{"compound": "1T-platinum diselenide", "method": "PBE+D3(BJ)", "ΔHf [eV/atom]": -0.38}
{"compound": "Cs4Sn3PbI12", "space_group": "Pm", "method": "DFT (PBE)", "average volume per atom [Å³ per atom]": 47.6}
{"compound": "TaWMo2Se8", "space_group": "Pmm2", "system": "V_{Se}^{×} defect (next to 2 Mo and 1 Ta), 24-atom cell", "method": "PBE+D3(BJ)", "mean outward displacement of first-shell atoms from the defect site [Å]": -0.110, "maximum atomic displacement in the host lattice [Å]": 0.157}
{"compound": "Mg10InAs", "space_group": "Amm2", "method": "DFT (PBEsol)", "average DOS within approximately ±0.4 eV of the Fermi level [states/eV per atom]": 0.395}
{"compound": "MnP-type CrP", "space_group": "Pnma", "method": "DFT (r2SCAN)", "average DOS within approximately ±0.2 eV of the Fermi level [states/eV per atom]": 0.776}
{"compound": "WNbO4", "space_group": "Cmmm", "system": "(010) surface, 10.6 Å film", "method": "DFT (PBEsol)", "mean NN distance [Å]": 1.955, "film thickness (nucleus to nucleus) [Å]": 9.896, "min. internuclear distance [Å]": 1.891}
{"compound": "CsSeO4", "space_group": "I41/amd", "method": "DFT (PBE)", "remark": "doubtful", "average DOS within approximately ±0.4 eV of the Fermi level [states/eV per atom]": 0.804}
{"compound": "GaAlO3", "space_group": "Cm", "system": "Cl_{O} defect (next to 1 Al and 2 Ga), 1 in 18", "method": "DFT (PBE)", "a [Å]": 12.61, "b [Å]": 3.038, "lattice parameter c [Å]": 5.855, "avg. dopant–NN distance (3 neighbors) [Å]": 2.285, "ΔV_atom/V_atom [%]": 5.589}